DFT results

crystal & space group & case & method & result \\
\hline
TiAl3 & - & (111) film, about 11 Å thick & DFT-HSE06 & D(E) averaged from about 0.2 eV below to about 0.2 eV above E$_F$ 0.249 states/eV per atom \\
GaIn$_2$P$_3$ & Cm, No. 8 & - & vdW-DF-cx & calculated widest DOS gap near the Fermi level E$_F$ 0.701 eV; calculated electronic gap between occupied and empty levels 0.701 eV \\